First-principles data

At the r2SCAN level, Ti4WC5 [R-3m] shows a formation energy of -0.8 eV/atom. According to r²SCAN+rVV10 shifted to the HSE06 gap, MnGeOSe [P4/nmm] has a refractive index at long wavelengths of 2.93, an electronic permittivity of 8.58, a refractive index at 589 nm of 3.32, a birefringence at long wavelengths of 0.196, a birefringence at 589 nm of 0.258 and an onset of direct absorption at 1 per μm of 1.49 eV. According to r²SCAN+rVV10, C14H10N2Se [C2/c] has an electron density of states mass of 11 m_e, an effective density of conduction states at 300 K of 9.3e+20 per cm³, a distance to the next conduction band of 0.00 eV, a hole mass of 6.6 m_e, a hole density of states mass of 7.3 m_e and an effective density of valence states at 300 K of 4.9e+20 per cm³. According to r2SCAN, MnPd8Ge2 [Cm] has a theoretical band gap of 0.0 eV. According to r2SCAN, L12 Pd3Ag has an interband ε2 (3 eV) of 9.7 and an interband ε2 (5 eV) of 4.8. According to r2SCAN, TmPdAl [Pnma] has a formation energy of -1.0 eV/atom. According to r²SCAN+rVV10, RbAgHfTeSeS [P21/m] has a colour CIELAB (L*) of 62, a colour CIELAB (a*) of -1, a colour CIELAB (b*) of -6 and a colour CIELAB (C*) of 6. At the r2SCAN level, VRhB3 [Cmcm] shows a shear modulus of 173 GPa, a Young's modulus of 436 GPa, a Poisson ratio of 0.26, a density of 7.19 g/cm³, a hydrostatic bulk modulus of 301 GPa and a universal anisotropy index of 0.06. According to r²SCAN+U, Mo(PO4)F [C2/m] has a distance to the next valence band of its spin of 0.29 eV. According to r2SCAN, FeRu6P4 [P-6m2] has a mean Bader charge (Fe) of 0.90 e, a mean Bader charge (Ru) of 0.03 e and a mean Bader charge (P) of -0.27 e. According to r²SCAN+U, AlV3O6 [C2] has an elastic constant (C44) of 74.0 GPa, an elastic constant (C55) of 74.7 GPa, an elastic constant (C66) of 73.5 GPa, an elastic constant (C15) of -7.9 GPa, an elastic constant (C25) of 3.2 GPa and an elastic constant (C35) of 1.2 GPa. At the r2SCAN level, YBi15O24 [Pm] shows a mean Bader charge (Y) of 2.23 e, a mean Bader charge (Bi) of 1.87 e and a mean Bader charge (O) of -1.26 e. At the r2SCAN level, Zr2FeAu [P4/mmm] shows a field gradient Vzz (Zr) of 0.70 ×10²¹ V/m², a field gradient's asymmetry (Zr) of 0.00, a quadrupole coupling size (Zr) of 2.96 MHz, a highest NQR line (Zr) of 0.889 MHz, a field gradient Vzz (Fe) of 1.76 ×10²¹ V/m² and a field gradient's asymmetry (Fe) of 0.00. According to r²SCAN+U shifted to the HSE06 gap, SrMoF5 [C2/c] has a refractive index at 589 nm (along c) of 1.50, a refractive index at 589 nm (along b) of 1.51 and a refractive index at 589 nm (perpendicular to the bc plane) of 1.53. According to HSE06, MnGa2Br2Cl6 [C2/m] has a sizes of the largest moments within atomic spheres (Mn) of 4.51 μB. At the r²SCAN+rVV10 level, RbAcAu2Sb2 [P-3m1] shows a formation energy of -0.8 eV/atom.